r²SCAN run on TiPt₁₂In₃(211) surface (Im-3m) finished: E_surf = 1.82 J m⁻²
r²SCAN run on CaCu5-type LaNi5 (P6/mmm), (11-21) surface finished: E_surf = 1.81 J m⁻²
r²SCAN run on KMoN₂(112) surface (I-42d) finished: E_surf = 0.67 J m⁻²
r²SCAN run on Ag₂ZnSiO₄(10-1) surface (Pc) finished: E_surf = 0.83 J m⁻²
r²SCAN run on PaZrCo(133) surface (Fddd), NM calculation finished: E_surf = 1.72 J m⁻²
r²SCAN run on Zn₅Al₇(130) surface (Pmm2) finished: E_surf = 0.78 J m⁻²
r2SCAN+rVV10 run on CaBi₂Se₄(0001) surface (R-3m) finished: E_surf = 0.14 J m⁻²
r2SCAN+rVV10 run on Sc₆CdTe₂(11-20) surface (P-62m) finished: E_surf = 1.23 J m⁻²
r2SCAN+U run on NbWO5 (P-1), (1-10) surface finished: E_surf = 0.83 J m⁻²
r2SCAN+rVV10 run on CdSnGeAsP(101) surface (P1), same orientation, cut at a different position (remark: may be polar) finished: E_surf = 0.86 J m⁻²
r²SCAN run on beta-tin Ge(321) surface finished: E_surf = 0.47 J m⁻²; vs experiment: Ge (Fd-3m): surface energy 1.06 J/m² ({111} implied)
r²SCAN run on Cu₁₆Zn₈Ge₇SiS₃₂(111) surface (P-42m) (remark: may be polar) finished: E_surf = 0.59 J m⁻²
r²SCAN run on SrNiAl₄(010) surface (Cmcm), NM calculation finished: E_surf = 1.00 J m⁻²
r2SCAN+rVV10 run on InTe₅(20-1) surface (Cm) finished: E_surf = 0.33 J m⁻²
r2SCAN+rVV10 run on SbPS4 (P-1), (01-1) surface finished: E_surf = 0.12 J m⁻²
r²SCAN run on LuBiO₄(110) surface (P2/c) finished: E_surf = 1.06 J m⁻²
r²SCAN run on CaSc₂O₄(302) surface (Pnma) finished: E_surf = 1.41 J m⁻²
r²SCAN run on Ba8PbZn15O24 (Fmm2), (110) surface finished: E_surf = 1.00 J m⁻²
r2SCAN+rVV10 run on La₃CuSi₂(101) surface (Pnma) finished: E_surf = 0.93 J m⁻²
r2SCAN+rVV10 run on LiDySe2 (R-3m), (10-17) surface finished: E_surf = 0.58 J m⁻²
r²SCAN run on Hf5Zn3 (P4/mmm), (100) surface finished: E_surf = 2.14 J m⁻²
r²SCAN run on Ag₂GaAlTe₄(110) surface (I-4) (remark: perhaps lowered by a distortion) finished: E_surf = 0.47 J m⁻²
r²SCAN run on Ba2AuBi (Fm-3m), (111) surface finished: E_surf = 0.42 J m⁻²
r²SCAN run on ZrIn₃(116) surface (I4/mmm) finished: E_surf = 0.89 J m⁻²
r2SCAN+rVV10 run on Tl3TaSe4 (I-43m), (310) surface finished: E_surf = 0.37 J m⁻²
r2SCAN+rVV10 run on AgInSiSe₄(121) surface (I-4) (remark: may be polar) finished: E_surf = 0.68 J m⁻²
r²SCAN run on RuIr3O8 (Immm), (211) surface finished: E_surf = 1.90 J m⁻²
r²SCAN run on V₈N(111) surface (P4₂/mnm) finished: E_surf = 2.98 J m⁻²
r2SCAN+rVV10 run on Ag₃BiSe₃(01-12) surface (R3c) finished: E_surf = 0.43 J m⁻²
r²SCAN run on Mo₃Ni₂N(100) surface (P4₁32), NM calculation finished: E_surf = 2.91 J m⁻²
PBEsol run on Ta₃B₂(221) surface (P4/mbm) finished: E_surf = 3.66 J m⁻²
r2SCAN+rVV10 run on MgAl(HPO₄)(PO₄)·2H₂O(001) surface (P2₁) finished: E_surf = 0.64 J m⁻²